Computed values

ZnCa2NAs (space group P4/mmm, #123), P_As defect, with 25% phosphorus
functional: r2SCAN meta-GGA
a: 4.857 Å
c-axis length: 3.889 Å
⟨d⟩ from the doped site to its 12 NNs: 3.215 Å
volumetric strain based on volume per atom: -0.761 %

Sr2N2Cl (space group C2/c, #15)
functional: r2SCAN meta-GGA
a: 14.65 Å
b lattice parameter: 4.104 Å
c-axis length: 6.782 Å

In2NP (space group P3m1, #156), Sn_P defect (site 3 of 4), with 25% tin
functional: r2SCAN meta-GGA
a: 3.836 Å
c-axis length: 26.41 Å
⟨d⟩ from the doped site to its 4 NNs: 2.857 Å
volumetric strain based on volume per atom: 3.402 %

rhombohedral perovskite CuLaO3, Mg_La defect, with 12.5% magnesium
functional: r2SCAN meta-GGA
a: 5.448 Å
c-axis length: 13.19 Å
⟨d⟩ from the doped site to its 9 NNs: 2.494 Å
volumetric strain based on volume per atom: -1.329 %

YRuAl11 (space group C2/m), Sr substituting for Y, 1 in 4
functional: r2SCAN meta-GGA
a: 5.210 Å
b lattice parameter: 12.65 Å
c-axis length: 7.064 Å
⟨d⟩ from the doped site to its 20 NNs: 3.388 Å
volumetric strain based on volume per atom: 0.962 %

1T-silicon ditelluride, Re_Si defect, with 11.1% rhenium
functional: r²SCAN+rVV10
a: 3.824 Å
c-axis length: 6.611 Å
⟨d⟩ from the doped site to its 6 NNs: 2.661 Å
volumetric strain based on volume per atom: -0.615 %

hexagonal mercuric oxide, Fe_Hg defect, substituted fraction x = 1/12
functional: r²SCAN+rVV10
a: 3.499 Å
c-axis length: 8.607 Å
⟨d⟩ from the doped site to its 2 NNs: 1.871 Å
volumetric strain based on volume per atom: -3.536 %

PtSn3S3Se5 (space group P3m1, #156), Bi_Sn defect (site 2 of 3), substituted fraction x = 1/9
functional: r²SCAN+rVV10
a: 3.764 Å
c-axis length: 23.21 Å
⟨d⟩ from the doped site to its 6 NNs: 2.806 Å
volumetric strain based on volume per atom: -0.345 %

Pd6VTa (space group P4/mmm, #123), Zr_Ta defect, substituted fraction x = 1/4
functional: r2SCAN meta-GGA
a: 5.549 Å
c-axis length: 3.921 Å
⟨d⟩ from the doped site to its 12 NNs: 2.809 Å
volumetric strain based on volume per atom: 0.393 %

AgRaSF (space group P4/nmm, #129), Zn_Ag defect, substituted fraction x = 1/8
functional: r2SCAN meta-GGA
a: 4.349 Å
c-axis length: 9.584 Å
⟨d⟩ from the doped site to its 4 NNs: 2.441 Å
volumetric strain based on volume per atom: 1.103 %

NiSr2PoO6 (space group C2/m, #12), Se_O defect (5-fold site), substituted fraction x = 1/18
functional: r2SCAN meta-GGA
a: 9.967 Å
b lattice parameter: 5.587 Å
c-axis length: 5.763 Å
avg. dopant–NN distance: 2.218 Å
volumetric strain based on volume per atom: 6.387 %

ZrCoSi (space group Pnma)
functional: r2SCAN meta-GGA
a: 6.455 Å
b lattice parameter: 3.846 Å
c-axis length: 7.071 Å
ρ: 6.745 g/cm3
mean NN distance: 2.454 Å
mean nearest-neighbour (NN) distance of cobalt for a coordination number of 4: 2.368 Å

Co2YbSi2 (space group Fmmm, #69)
functional: DFT (PBEsol)
a: 5.383 Å
b lattice parameter: 5.382 Å
c-axis length: 9.686 Å
ρ: 8.216 g/cm3
mean NN distance: 2.384 Å
mean nearest-neighbour (NN) distance of cobalt for a coordination number of 4: 2.239 Å

D019 Ir3Mo, In_Mo defect, with 16.7% indium
functional: r2SCAN meta-GGA
a: 5.524 Å
c-axis length: 4.425 Å
⟨d⟩ from the doped site to its 12 NNs: 2.795 Å
volumetric strain based on volume per atom: 1.131 %

L12 Cu3Au (space group Pm-3m, #221)
functional: r2SCAN meta-GGA
a: 3.733 Å
experimental value: a = 3.76 Å (Cu3Au type (L1_2))

Hf3C2 (space group R-3m, #166)
functional: r2SCAN meta-GGA
a: 3.287 Å
c-axis length: 23.88 Å
ρ: 12.47 g/cm3
mean NN distance: 2.262 Å
shortest nearest-neighbor distance: 2.241 Å